DFT results

With r²SCAN, we obtain for Ba3CS in P4/nmm an enthalpy of formation of -1.0 eV per atom.
Calculations on Sc2W in I4/mmm with r²SCAN yield an enthalpy of formation of 0.4 eV per atom.